[HSE06 on r2SCAN geometries] low-density amorphous InGaZnO4 (5.24 g/cm³), O atom (bonded to 2 Ga and 1 Zn; 2.60 Å from the defect) at interstitial H (charge -1; as H on metal; nearest metals Ga at 1.6 Å, Zn at 1.8 Å, Ga at 3.0 Å, Zn at 3.2 Å and Ga at 3.3 Å) (remark: such values missed their lab check; a learned potential made the glass; usually not the lowest form at this charge): electric quadrupole coupling constant C_Q of the O-17 nucleus = -4.19 MHz